First-principles data

Calculations on an O atom (neighbours In at 2.05 Å (which has 3 O), In at 2.10 Å (6 O), In at 2.19 Å (6 O); 3.58 Å from the defect) at an O vacancy with one H 2.7 Å away (charge 0; as H on metal; the missing O was bonded to 2 In and 2 Zn; the metals nearest to the vacant site are In at 2.0 Å, Zn at 2.0 Å, In at 2.2 Å, Zn at 2.7 Å and Ga at 3.6 Å) in a-InGaZnO (In:Ga:Zn = 5:1:6) with LAK on r²SCAN geometries (remark: a learned potential made the glass; this form is never the stable one in HSE06) yield a site-projected s spin magnetisation (PAW sphere) of 0.004 electrons and a p-orbital spin population in the atom's PAW sphere of 0.069 electrons.

With HSE06 on r²SCAN geometries, we obtain for an O atom (neighbours Ga at 1.82 Å (which has 4 O), In at 2.11 Å (5 O), In at 2.12 Å (4 O); 2.46 Å from the defect) at an O vacancy with one H 3.0 Å away (charge 0; as H on metal; the missing O was bonded to 1 In, 1 Ga and 1 Zn; the metals nearest to the vacant site are Zn at 1.7 Å, In at 2.1 Å, Ga at 2.5 Å, Zn at 3.2 Å and Zn at 3.5 Å) in amorphous InGaZnO4 generated with a cooling rate of 270 K/ps (remark: a learned potential made the glass; this form is never the stable one in HSE06) a site-projected s spin magnetisation (PAW sphere) of 0.005 electrons and a p-orbital spin population in the atom's PAW sphere of 0.053 electrons.

Calculations on a Ga atom (neighbours O at 1.85, 1.85, 1.85 and 1.90 Å; nearest metal In at 2.95 Å; 2.27 Å from the defect) at an O vacancy with one H 3.9 Å away (charge 0; as H on metal; the missing O was bonded to 1 In and 2 Ga; the metals nearest to the vacant site are Ga at 1.8 Å, In at 1.8 Å, Ga at 2.3 Å, In at 3.3 Å and Ga at 3.5 Å) in amorphous In-Ga mixed oxide with a molar In-to-Ga ratio of 1:5 with HSE06 on r²SCAN geometries (remark: a learned potential made the glass; this form is never the stable one in HSE06) yield a site-projected s spin magnetisation (PAW sphere) of -0.001 electrons, a p-orbital spin population in the atom's PAW sphere of 0.000 electrons and a d spin density integrated over the atom's PAW sphere of 0.003 electrons.

With LAK on r²SCAN geometries, we obtain for an In atom (neighbours O at 2.03, 2.05, 2.07 and 2.07 Å; nearest metal Ga at 3.15 Å; 4.77 Å from the defect) at an O vacancy (charge +1; the missing O was bonded to 3 Ga; nearest metals Ga at 1.8 Å, Ga at 2.1 Å, Ga at 3.0 Å, Zn at 3.1 Å and Ga at 3.5 Å) in amorphous In-Ga-Zn oxide (In:Ga:Zn = 1:4:1) (remark: a learned potential made the glass; this form is never the stable one in HSE06) a site-projected s spin magnetisation (PAW sphere) of 0.006 electrons, a p-orbital spin population in the atom's PAW sphere of 0.003 electrons and a d spin density integrated over the atom's PAW sphere of 0.000 electrons.

Calculations on a Zn atom (neighbours O at 1.89, 1.91 and 1.92 Å; nearest metal Zn at 2.82 Å; 2.14 Å from the defect) at an O vacancy holding one H (charge 0; as H on metal; the missing O was bonded to 1 Ga and 3 Zn; nearest metals Zn at 1.7 Å, Zn at 2.0 Å, Zn at 2.1 Å, Ga at 2.2 Å and Zn at 3.3 Å) in amorphous Ga-Zn oxide (Ga:Zn = 1:2) with HSE06 on r²SCAN geometries (remark: a learned potential made the glass; this form is never the stable one in HSE06) yield a site-projected s spin magnetisation (PAW sphere) of 0.017 electrons, a p-orbital spin population in the atom's PAW sphere of 0.030 electrons and a d spin density integrated over the atom's PAW sphere of 0.016 electrons.

Calculations on an In atom (neighbours O at 2.04, 2.09, 2.10, 2.15 and 2.15 Å; nearest metal In at 3.08 Å; 2.69 Å from the defect) at an O vacancy with one H 2.3 Å away (charge 0; as H on metal; the missing O was bonded to 3 In and 1 Zn; the metals nearest to the vacant site are In at 1.9 Å, In at 2.0 Å, In at 2.7 Å, Zn at 2.7 Å and In at 3.4 Å) in a-InGaZnO (In:Ga:Zn = 5:1:3) with LAK on r²SCAN geometries (remark: a learned potential made the glass; the structure isn't a minimum in HSE06; this form is never the stable one in HSE06) yield a site-projected s spin magnetisation (PAW sphere) of -0.002 electrons, a p-orbital spin population in the atom's PAW sphere of -0.002 electrons and a d spin density integrated over the atom's PAW sphere of 0.001 electrons.

Calculations on a Zn atom (neighbours O at 1.87 and 1.98 Å; H at 1.75 Å; nearest metal Zn at 2.47 Å; 1.65 Å from the defect) at an O vacancy holding one H (charge 0; as H on metal; the missing O was bonded to 1 In and 3 Zn; nearest metals Zn at 1.7 Å, Zn at 2.0 Å, Zn at 2.2 Å, In at 2.7 Å and Zn at 3.2 Å) in amorphous In-Zn oxide (In:Zn = 1:5) with HSE06 on r²SCAN geometries (remark: a learned potential made the glass) yield a site-projected s spin magnetisation (PAW sphere) of 0.032 electrons, a p-orbital spin population in the atom's PAW sphere of 0.060 electrons and a d spin density integrated over the atom's PAW sphere of 0.016 electrons.

With HSE06 on r²SCAN geometries, we obtain for an O atom (neighbours Ga at 1.90 Å (which has 3 O), Ga at 1.93 Å (5 O), Zn at 2.12 Å (4 O), Ga at 2.14 Å (5 O); 3.04 Å from the defect) at an O vacancy holding one H (charge 0; as H on metal; the missing O was bonded to 2 Ga and 2 Zn; nearest metals Ga at 1.8 Å, Ga at 2.0 Å, Zn at 2.1 Å, Zn at 2.7 Å and Zn at 2.8 Å) in amorphous Ga-Zn mixed oxide with a molar Ga-to-Zn ratio of 2:1 (remark: a learned potential made the glass; this form is never the stable one in HSE06) a site-projected s spin magnetisation (PAW sphere) of 0.010 electrons and a p-orbital spin population in the atom's PAW sphere of 0.063 electrons.

With LAK on r²SCAN geometries, we obtain for a Zn atom (neighbours O at 1.93, 2.02 and 2.02 Å; nearest metal Zn at 2.65 Å; 1.85 Å from the defect) at an O vacancy holding one H (charge 0; as H on metal; the missing O was bonded to 1 Ga and 3 Zn; nearest metals Zn at 1.8 Å, Ga at 1.9 Å, Zn at 1.9 Å, Zn at 2.0 Å and Zn at 3.7 Å) in amorphous Ga-Zn oxide (Ga:Zn = 1:1) (remark: a learned potential made the glass; it may ionize in a larger cell; this form is never the stable one in HSE06) a site-projected s spin magnetisation (PAW sphere) of 0.083 electrons, a p-orbital spin population in the atom's PAW sphere of 0.067 electrons and a d spin density integrated over the atom's PAW sphere of 0.001 electrons.

With HSE06 on r²SCAN geometries, we obtain for an H atom (neighbours Ga at 1.71 Å (which has 4 O), Zn at 1.74 Å (3 O); nearest O at 2.61 and 2.64 Å) at an O vacancy holding one H (charge 0; as H on metal; the missing O was bonded to 2 Ga and 1 Zn; nearest metals Ga at 1.8 Å, Zn at 2.0 Å, Ga at 2.2 Å, Ga at 2.6 Å and Ga at 2.8 Å) in amorphous Ga-Zn oxide (Ga:Zn = 5:1) (remark: a learned potential made the glass; it may ionize in a larger cell; this form is never the stable one in HSE06) a site-projected s spin magnetisation (PAW sphere) of 0.026 electrons.

Calculations on an In atom (neighbours O at 2.10, 2.11, 2.13, 2.14 and 2.26 Å; nearest metal In at 3.15 Å; 4.48 Å from the defect) at an O vacancy (charge +1; the missing O was bonded to 2 In and 1 Ga; nearest metals In at 1.8 Å, In at 2.2 Å, Ga at 2.8 Å, In at 3.2 Å and In at 3.5 Å) in a-InGaZnO (In:Ga:Zn = 10:1:1) with r²SCAN (remark: a learned potential made the glass; it may ionize in a larger cell; this form is never the stable one in HSE06) yield a site-projected s spin magnetisation (PAW sphere) of 0.003 electrons, a p-orbital spin population in the atom's PAW sphere of 0.002 electrons and a d spin density integrated over the atom's PAW sphere of 0.001 electrons.

With HSE06 on r²SCAN geometries, we obtain for a Ga atom (neighbours O at 1.80, 1.84, 1.87 and 1.92 Å; nearest metal Zn at 2.91 Å; 5.99 Å from the defect) at an O vacancy holding one H (charge 0; as H on metal; the missing O was bonded to 2 In and 2 Zn; nearest metals Zn at 1.8 Å, In at 2.1 Å, Zn at 2.5 Å, In at 2.5 Å and Zn at 3.7 Å) in a-InGaZnO (In:Ga:Zn = 3:1:1) (remark: a learned potential made the glass; it may ionize in a larger cell; this form is never the stable one in HSE06) a site-projected s spin magnetisation (PAW sphere) of 0.007 electrons, a p-orbital spin population in the atom's PAW sphere of 0.005 electrons and a d spin density integrated over the atom's PAW sphere of 0.001 electrons.

With LAK on r²SCAN geometries, we obtain for an H atom (neighbours Ga at 1.58 Å (which has 3 O), Ga at 1.89 Å (4 O), In at 2.42 Å (4 O); nearest O at 2.51 and 2.63 Å) at an O vacancy holding one H (charge 0; as H on metal; the missing O was bonded to 1 In and 3 Ga; nearest metals Ga at 1.4 Å, Ga at 2.2 Å, In at 2.3 Å, Ga at 2.7 Å and Ga at 3.3 Å) in amorphous In-Ga mixed oxide with a molar In-to-Ga ratio of 1:2 (remark: a learned potential made the glass; it may ionize in a larger cell; this form is never the stable one in HSE06) a site-projected s spin magnetisation (PAW sphere) of -0.002 electrons.

With HSE06 on r²SCAN geometries, we obtain for an O atom (neighbours Ga at 1.97 Å (which has 6 O), In at 2.10 Å (5 O), In at 2.11 Å (4 O); 3.18 Å from the defect) at an O vacancy with one H 3.1 Å away (charge 0; as H on metal; the missing O was bonded to 1 In, 1 Ga and 2 Zn; the metals nearest to the vacant site are Zn at 1.9 Å, In at 2.2 Å, In at 2.4 Å, Ga at 2.7 Å and Ga at 3.4 Å) in amorphous In-Ga-Zn oxide (In:Ga:Zn = 4:2:3) (remark: a learned potential made the glass; it may ionize in a larger cell; this form is never the stable one in HSE06) a site-projected s spin magnetisation (PAW sphere) of 0.008 electrons and a p-orbital spin population in the atom's PAW sphere of 0.050 electrons.

With HSE06 on r²SCAN geometries, we obtain for an O atom (neighbours Ga at 1.83 Å (which has 4 O), Ga at 1.91 Å (5 O), Ga at 2.05 Å (5 O); 2.73 Å from the defect) at an O vacancy holding one H (charge 0; as H on metal; the missing O was bonded to 4 Ga; nearest metals Ga at 1.7 Å, Ga at 2.2 Å, Ga at 2.2 Å, Ga at 2.3 Å and Ga at 3.4 Å) in Ga2O3 in the amorphous phase (remark: a learned potential made the glass; this form is never the stable one in HSE06) a site-projected s spin magnetisation (PAW sphere) of 0.010 electrons and a p-orbital spin population in the atom's PAW sphere of 0.039 electrons.

With HSE06 on r²SCAN geometries, we obtain for an In atom (neighbours O at 2.05, 2.15 and 2.30 Å; nearest metal Ga at 3.18 Å; 3.12 Å from the defect) with the most spin in its sphere at an O vacancy holding one H (charge 0; as H on metal; the missing O was bonded to 3 In and 1 Ga; nearest metals Ga at 2.1 Å, In at 2.5 Å, In at 2.7 Å, In at 3.2 Å and In at 3.2 Å) in amorphous In-Ga mixed oxide with a molar In-to-Ga ratio of 1:1 (remark: a learned potential made the glass; this form is never the stable one in HSE06) a site-projected s spin magnetisation (PAW sphere) of 0.250 electrons, a p-orbital spin population in the atom's PAW sphere of 0.102 electrons and a d spin density integrated over the atom's PAW sphere of -0.001 electrons.

Calculations on a Ga atom (neighbours O at 1.84, 1.87 and 1.98 Å; nearest metal Zn at 2.62 Å; 2.44 Å from the defect) with the most spin in its sphere at an O vacancy holding one H (charge 0; as H on metal; the missing O was bonded to 3 In; nearest metals In at 2.0 Å, In at 2.1 Å, Ga at 2.4 Å, In at 2.6 Å and Ga at 3.1 Å) in a-InGaZnO (In:Ga:Zn = 2:3:1) with HSE06 on r²SCAN geometries (remark: a learned potential made the glass; it may ionize in a larger cell; this form is never the stable one in HSE06) yield a site-projected s spin magnetisation (PAW sphere) of 0.148 electrons, a p-orbital spin population in the atom's PAW sphere of 0.120 electrons and a d spin density integrated over the atom's PAW sphere of 0.008 electrons.

With LAK on r²SCAN geometries, we obtain for an H atom (neighbours Zn at 1.66 Å (which has 3 O), Zn at 1.76 Å (3 O); nearest O at 2.67 and 2.84 Å) at an O vacancy holding one H (charge 0; as H on metal; the missing O was bonded to 1 Ga and 3 Zn; nearest metals Zn at 1.8 Å, Zn at 2.0 Å, Ga at 2.2 Å, Zn at 2.5 Å and Zn at 3.2 Å) in a-InGaZnO (In:Ga:Zn = 1:3:6) (remark: a learned potential made the glass; this form is never the stable one in HSE06) a site-projected s spin magnetisation (PAW sphere) of 0.016 electrons.

With HSE06 on r²SCAN geometries, we obtain for a Zn atom (neighbours O at 1.92, 1.95, 1.95 and 2.05 Å; nearest metal Ga at 3.06 Å; 5.05 Å from the defect) at an O vacancy holding one H (charge 0; as H on metal; the missing O was bonded to 4 Zn; nearest metals Zn at 2.0 Å, Zn at 2.0 Å, Zn at 2.1 Å, Zn at 2.3 Å and Zn at 3.5 Å) in amorphous Ga-Zn mixed oxide with a molar Ga-to-Zn ratio of 1:5 (remark: a learned potential made the glass; it may ionize in a larger cell; this form is never the stable one in HSE06) a site-projected s spin magnetisation (PAW sphere) of 0.003 electrons, a p-orbital spin population in the atom's PAW sphere of 0.002 electrons and a d spin density integrated over the atom's PAW sphere of 0.001 electrons.

With LAK on r²SCAN geometries, we obtain for a Ga atom (neighbours O at 1.83, 1.83 and 1.91 Å; nearest metal In at 2.97 Å; 1.81 Å from the defect) with the most spin in its sphere at an O vacancy with one H 3.2 Å away (charge 0; as H on metal; the missing O was bonded to 2 Ga and 1 Zn; the metals nearest to the vacant site are Ga at 1.8 Å, In at 1.9 Å, Zn at 1.9 Å, Ga at 3.2 Å and Ga at 3.3 Å) in a-InGaZnO (In:Ga:Zn = 2:1:1) (remark: a learned potential made the glass; this form is never the stable one in HSE06) a site-projected s spin magnetisation (PAW sphere) of 0.090 electrons, a p-orbital spin population in the atom's PAW sphere of 0.101 electrons and a d spin density integrated over the atom's PAW sphere of 0.006 electrons.

With r²SCAN, we obtain for an O atom (neighbours Ga at 1.83 Å (which has 3 O), In at 2.13 Å (5 O), In at 2.13 Å (6 O); 2.98 Å from the defect) at an O vacancy with one H 3.9 Å away (charge 0; as H on metal; the missing O was bonded to 1 In and 2 Ga; the metals nearest to the vacant site are Ga at 1.4 Å, In at 2.2 Å, In at 2.5 Å, In at 2.6 Å and In at 3.6 Å) in amorphous In-Ga mixed oxide with a molar In-to-Ga ratio of 3:1 (remark: a learned potential made the glass; this form is never the stable one in HSE06) a site-projected s spin magnetisation (PAW sphere) of 0.004 electrons and a p-orbital spin population in the atom's PAW sphere of 0.057 electrons.

With LAK on r²SCAN geometries, we obtain for a Ga atom (neighbours O at 1.82, 1.84 and 1.88 Å; nearest metal Zn at 2.64 Å; 2.6 Å from the defect) with the most spin in its sphere at an O vacancy holding one H (charge 0; as H on metal; the missing O was bonded to 2 Ga and 2 Zn; nearest metals Ga at 1.8 Å, Zn at 1.8 Å, Zn at 2.5 Å, Ga at 2.6 Å and Zn at 3.3 Å) in a-InGaZnO (In:Ga:Zn = 1:1:4) (remark: a learned potential made the glass; it may ionize in a larger cell; this form is never the stable one in HSE06) a site-projected s spin magnetisation (PAW sphere) of 0.078 electrons, a p-orbital spin population in the atom's PAW sphere of 0.091 electrons and a d spin density integrated over the atom's PAW sphere of 0.014 electrons.

Calculations on a Zn atom (neighbours O at 1.88, 1.90 and 2.05 Å; nearest metal In at 2.90 Å; 1.92 Å from the defect) at an O vacancy with one H 3.5 Å away (charge 0; as H on metal; the missing O was bonded to 2 In, 1 Ga and 1 Zn; the metals nearest to the vacant site are Zn at 1.9 Å, In at 1.9 Å, Zn at 2.7 Å, In at 2.7 Å and In at 3.5 Å) in a-InGaZnO (In:Ga:Zn = 4:1:1) with HSE06 on r²SCAN geometries (remark: a learned potential made the glass; it may ionize in a larger cell; this form is never the stable one in HSE06) yield a site-projected s spin magnetisation (PAW sphere) of 0.049 electrons, a p-orbital spin population in the atom's PAW sphere of 0.051 electrons and a d spin density integrated over the atom's PAW sphere of 0.008 electrons.

With r²SCAN, we obtain for an O atom (neighbours Ga at 1.87 Å (which has 3 O), In at 2.14 Å (5 O), In at 2.28 Å (6 O), In at 2.49 Å (5 O); 2.58 Å from the defect) at an O vacancy with one H 3.4 Å away (charge 0; as H on metal; the missing O was bonded to 2 In and 2 Ga; the metals nearest to the vacant site are Ga at 1.9 Å, In at 2.0 Å, Zn at 2.2 Å, Ga at 2.9 Å and Zn at 3.7 Å) in amorphous In-Ga-Zn oxide (In:Ga:Zn = 3:2:1) (remark: a learned potential made the glass; this form is never the stable one in HSE06) a site-projected s spin magnetisation (PAW sphere) of 0.008 electrons and a p-orbital spin population in the atom's PAW sphere of 0.124 electrons.